Ag1 Al7 (Cmmm, No. 65), at the lattice parameters of CuAl7 | DFT (PBEsol) | density of states within about 0.2 eV of the Fermi level 0.329 states/eV per atom